Calculated properties

Compound & Space group & Case & Theory & Remark & Result \\
\hline
Mg3RhPt2 & P-3m1 & - & hybrid DFT (HSE06) & - & calculated E$_{g}$ 0.0 eV \\
NbMoN(110) surface & P4/nmm & 8.7 Å slab & hybrid DFT (HSE06) & - & calculated E$_{g}$ 0.0 eV \\
Ta2CN & P-6m2 & neutral B interstitial, 32-atom cell, from the pure elements & optB88-vdW & doubtful: it includes the strain energy of another functional's geometry & E$_{f}$ -1.3 eV \\
MgScPtAu & F-43m & - & MACE-MPA-0 (machine-learned potential) & - & lowest zone-center optical phonon frequency (negative if imaginary) 62.56 cm-1 \\
RhCu$_{2}$(0001) surface & P$\bar{3}$m1 & 6.3 Å slab & BLYP & - & work function φ 4.7 eV \\
Nb$_{4}$MoS$_{10}$ & R3m & neutral S vacancy defect (Vac$_{S}$) (site 1 of 10), 45-atom host supercell & GFN1-xTB (tight binding) & - & density of states N(E) averaged over approximately E$_{F}$ ± 0.4 eV 0.776 states/eV per atom \\
α-Zr$_{2}$N$_{2}$S(11$\bar{2}$0) surface & - & 7.2 Å slab & HSE03 & - & calculated minimum direct band gap 1.591 eV \\
Cd$_{5}$ZnS$_{5}$Se & Cm & neutral Se on the S site (Se$_{S}$) (site 4 of 5), 36-atom supercell, referenced to the pure elements & MACE-MPA-0 (machine-learned potential) & - & E$_{f}$ 0.0 eV \\
NiCuZnAl & P4mm & - & hybrid DFT (HSE06) & - & density of states N(E) averaged over approximately E$_{F}$ ± 0.2 eV 0.263 states/eV per atom; average Fermi velocity 10.88 10⁵ m/s \\
Fe$_{2}$Co & P$\bar{6}$m2 & - & MS0 & - & density of states N(E) averaged over approximately E$_{F}$ ± 0.4 eV 1.506 states/eV per atom \\
UFe2CSi & Cmcm, no. 63 & - & hybrid DFT (HSE06) & - & density of states N(E) averaged over approximately E$_{F}$ ± 0.4 eV 0.271 states/eV per atom; spin polarization P close to the Fermi level -40.58 %; largest on-site spin moment 1.533 μB \\
Ti$_{3}$IrO & I4/mcm & substitutional Fe impurity at the Ir site (Fe$_{Ir}$), 1-in-8 replacement & BLYP & doubtful: it includes the strain energy of another functional's geometry & energy of substitution 1.8 eV \\
Cr$_{2}$Ti$_{2}$NbN$_{5}$ & I4mm & neutral Cr vacancy defect (Vac$_{Cr}$) (site 2 of 2), 50-atom host supercell & hybrid DFT (HSE06) & not the ground state; doubtful & net spin magnetization integrated over the cell 25.55 μB \\
BaZnIn$_{3}$(100) surface & I4mm & 4.7 Å slab & r2SCAN+rVV10 & - & density of states N(E) averaged over approximately E$_{F}$ ± 0.2 eV 0.524 states/eV per atom \\
Ni$_{3}$Ag$_{3}$Sn$_{2}$ & Pmm2 & neutral Ni vacancy defect (Vac$_{Ni}$) (site 1 of 2), 32-atom host supercell & r2SCAN+rVV10 & - & density of states N(E) averaged over approximately E$_{F}$ ± 0.4 eV 0.558 states/eV per atom \\
Sc3TaNb2C6 & C2/m & - & DFT (PBEsol) & - & E$_{form}$ -0.7 eV per atom \\
Cs$_{2}$TaF$_{2}$Br$_{4}$ & C2/m & neutral native Ta interstitial (Ta$_{i}$), 36-atom supercell, referenced to the pure elements & hybrid DFT (HSE06) & doubtful: it includes the strain energy of another functional's geometry & E$_{f}$ 3.2 eV \\
Sc$_{4}$RhInGa$_{2}$(10$\bar{1}$0) surface & R$\bar{3}$m & 4.1 Å slab & hybrid DFT (HSE06) & - & calculated E$_{g}$ 0.0 eV \\
TiPdAl & P63/mmc & neutral Ti-on-Pd antisite, 36-atom cell, from the pure elements & DFT (r2SCAN) & - & E$_{f}$ 1.2 eV \\
MgScNi(001) surface & Cmcm & 9.4 Å slab & mBEEF & - & work function φ 3.5 eV \\
Al$_{2}$GeTe(110) surface & I$\bar{4}$2d & 10.5 Å slab & PET-OMat-S (machine-learned potential) & - & E$_{surf}$ 0.5 J/m2 \\
HfCoSi(001) surface & Pnma & 14.0 Å slab & BEEF-vdW & - & calculated E$_{g}$ 0.0 eV \\
ZnVF$_{5}$ & C2/c & - & DFT (r2SCAN) & - & largest on-site spin moment 1.631 μB \\
L12 VPd$_{3}$ & - & - & MS-B86bl & not the ground state & density of states N(E) averaged over approximately E$_{F}$ ± 0.4 eV 0.891 states/eV per atom; spin polarization P close to the Fermi level 59.65 %; largest on-site spin moment 1.458 μB \\
Pd$_{3}$Ag & Pm$\bar{3}$m & - & r2SCAN+SOC & doubtful & average Fermi velocity 3.056 10⁵ m/s \\
LaTiGe(100) surface & P4/nmm & 10.3 Å slab & HSE12s & doubtful & work function φ 3.1 eV \\
Ga$_{7}$As$_{5}$Sb$_{2}$ & Cm & substitutional S impurity at the Sb site (S$_{Sb}$) (site 1 of 2), 1-in-6 replacement & r2SCAN+SOC & doubtful: it includes the strain energy of another functional's geometry & energy of substitution -0.3 eV \\
1T-TaS$_{2}$ & P$\bar{3}$m1 & substitutional O impurity at the S site (O$_{S}$), with 25% oxygen & HSE06+D3(BJ) & - & density of states N(E) averaged over approximately E$_{F}$ ± 0.4 eV 0.440 states/eV per atom \\
Pt$_{2}$Cu$_{5}$ & C2/c & - & PET-OMat-S (machine-learned potential) & - & lowest zone-center optical phonon frequency (negative if imaginary) 67.49 cm-1 \\
LaY$_{6}$LuSi$_{8}$ & Cm & - & mBEEF & - & E$_{form}$ -0.8 eV per atom \\
Sr2MgRh4As3 & C222 & Ru substituting for Rh (site 2 of 3), 1 in 12 & hybrid DFT (HSE06) & - & density of states N(E) averaged over approximately E$_{F}$ ± 0.4 eV 0.410 states/eV per atom \\
Pb$_{3}$Si$_{3}$C$_{4}$Ge$_{2}$ & Cm & - & PET-OMat-S (machine-learned potential) & - & bulk modulus K 75 GPa \\